Computed values

TiRu₂IrCo₄ (space group C2/m), Zn_Co (site 1 of 3), substitution level 1/16 / PBEsol / substitution energy: 0.24 eV